Calculated properties

Compound, System, Theory, Remark, "H binding energy relative to interstitial H 4.9 Å into a-InGa3Zn2O8, positive if bound, E_F at midgap of a-InGa3Zn2O8 [eV]"
"Sn substituting for Ga, with H added, near the a-HfO2/a-InGa3Zn2O8 interface", 1.4 Å into the amorphous InGa3Zn2O8 from interface 1, DFT-HSE06, "one site in one model; includes a wider rearrangement of the stack; the passivant doesn't stay bonded at the defect; binding against interstitial H probably comes from the glass's unlike sites, not an attraction; not checked against measurements", 0.40